Calculated properties

r2SCAN+rVV10 gives a slab model of the tetragonal ZrO2 (100) surface (P42/nmc, free-standing, 8 cation layers) (indexed on a 3.6 × 3.6 × 5.2 Å cell, with 1 × (O replaced by 2 Cl) on each face per 37 Å² cell) (remark: not checked against measurements) a surface stress along the 5.20 Å cell edge (tensile positive) of -0.59 N/m, a diagonal component of the surface stress tensor perpendicular to the 5.20 Å lattice vector (tension taken as positive) of 1.72 N/m and an absolute shear surface stress along the 5.20 Å lattice vector of 0.07 N/m.
DFT-PBEsol predicts that Y-substituted wurtzite GaN (4.17% cation-site substitution) (stress-free, one quasi-random Ga46Y2N48 cell, uniform polarization reversal through the layered hexagonal structure) (remark: the same calculation in r2SCAN+rVV10 missed its lab check; real films switch at far lower fields) has an intrinsic Ec from the steepest slope of the path (forward) of 37.3 MV/cm and an Ec,int from the path's maximum slope, backward direction of 37.3 MV/cm.
ωB97M-V//ωB97X-D3(BJ) gives the gas-phase reaction RuCp2 + Si(OH)4 → Ru(OSi(OH)3)Cp + CpH (second reactant: a molecular model of a silanol, in a model with no Si-H; surface modeled: silica) (remark: not checked against measurements; the new group bends back onto the metal, which a surface may not allow) an enthalpy change of the reaction at 298 K of 228.1 kJ mol⁻¹, a reaction Gibbs energy ΔrG at 100 °C and 1 bar of 215.6 kJ mol⁻¹, a reaction Gibbs energy ΔrG at 200 °C and 1 bar of 213.0 kJ mol⁻¹, a reaction Gibbs energy ΔrG at 300 °C and 1 bar of 210.5 kJ mol⁻¹ and a reaction Gibbs energy ΔrG at 400 °C and 1 bar of 208.3 kJ mol⁻¹.
LAK on r2SCAN geometries gives an O atom (bonded to 3 Ga; 2.89 Å from the defect) at interstitial H (charge +1; as a hydroxyl; nearest metals Ga at 2.2 Å, Zn at 2.4 Å, Zn at 2.5 Å, Zn at 2.6 Å and Ga at 2.7 Å) in a-Ga-Zn-O (cation ratio Ga:Zn = 1:1) (remark: such values missed their lab check; a learned potential made the glass) an oxygen-17 quadrupolar coupling C_Q of 5.70 MHz.
r2SCAN+rVV10//rev-vdW-DF2 gives PF adsorption on Ru/Si-terminated CsCl-type RuSi(110) (remark: the same calculation in rev-vdW-DF2 missed its lab check) an E_form (ref. HF(g), PH3(g), H2(g)) of -1.22 eV.
r2SCAN on HSE06 geometries predicts that a vacancy of La next to a vacancy of O in hexagonal La2O3 (P-3m1) (charge -2, spin 1/2, on the O site with 4 La at a mean 2.39 Å, about Cs symmetry, nucleus: La with 7 O at 2.36 to 2.75 Å, 5.51 Å from the atom with the most spin) (remark: the isotropic part lacks core polarization) has an isotropic hyperfine constant a_iso of ¹³⁹La of 11.1 MHz and an axial component T of the ¹³⁹La A-tensor (A∥ = a_iso + 2T) of 0.28 MHz.
ωB97M-V/SMD//B3LYP-D4 gives the first intermediate in the aqueous cleavage of the Ti-O bond of Ti(OH)2F-OTi(OH)3 (a cluster model of TiO2) by HF (3 further explicit waters, etchant at 1 mol/L, a path on which the metal first binds the new group; at this point: with the bond whole and a new group other than water on the metal) a WBI(Ti–O_leaving) of 1, an IAO net charge q(Ti) of the central atom of 1.58 e and a leaving-oxygen IAO charge of -0.75 e.
r2SCAN+rVV10 predicts that the band of the C-C stretch of CH bonded to two C (mixed with the bend of CH bonded to two C; the highest in wavenumber of 4 such; 2 modes per cell) at the reacting site after the step O-H* + SiPh(OMe)3 → O-SiPh(OMe)2* + MeOH on hydroxylated α-cristobalite SiO2(101) (single silanols, 4.9 OH/nm²) (1.6 nm² cell) (remark: not checked against measurements; the product may have lower forms) has a per-cell infrared absorption intensity for light polarized normal to the surface of 3.2 km/mol.
LAK on r2SCAN geometries gives an O atom (bonded to 1 In, 1 Ga and 1 Zn; 2.84 Å from the defect) at interstitial H (charge -1; as a hydroxyl; nearest metals Zn at 2.5 Å, In at 2.5 Å, In at 2.6 Å, Zn at 2.6 Å and In at 3.6 Å) in amorphous InGaZnO4 of low density (5.24 g/cm³) (remark: such values missed their lab check; a learned potential made the glass; metals trap two of the electrons, and in HSE06 such forms are almost never as stable as charge +1; includes a lasting rearrangement of the glass) an oxygen-17 quadrupolar coupling C_Q of 4.27 MHz.
rev-vdW-DF2//r2SCAN+rVV10 predicts that the reaction Ru(dmbd)(CO)3 → Ru(dmbd)(CO)2* + CO* (Ru(dmbd)(CO)3 = tricarbonyl(2,3-dimethylbutadiene)ruthenium) at a full inhibitor layer of butanal (bound by butanal → C4H7O* + ½ H2; 3.8 per nm²), less one molecule per cell, on clean ruthenium (0001) surface (1.57 nm² cell) (remark: not checked against measurements; a higher saddle may lie on the way; an unconfirmed saddle; the inhibitors move aside, over an unknown barrier) has a TS energy relative to separated reactants of -2.39 eV.
HSE06+rVV10 on r2SCAN+rVV10 geometries predicts that one Ni atom on free-standing monolayer 1H-MoSe2 with two neighbouring empty Se columns (remark: the same calculation in r2SCAN+rVV10 missed its lab check) has a maximum binding energy over all sites, relative to the free atom (positive = bound) of 3.54 eV, a relative energy of the permeation transition state (reference: isolated atom) of -3.06 eV, a ΔE at the most stable site, relative to an adatom on the defect-free sheet of -1.56 eV and a saddle-point energy for permeation through the sheet, relative to an adatom on the pristine sheet of -1.08 eV.
RPBE gives H2 adsorbate on the clean (111) surface of rhodium (coverage 1.01 per nm², intact) (remark: partly dissociated, with a bond stretched by over 18%; at best metastable, as a reacted form is lower in r2SCAN+rVV10) a d_min(H_ads-Rh_surf) of 1.67 Å.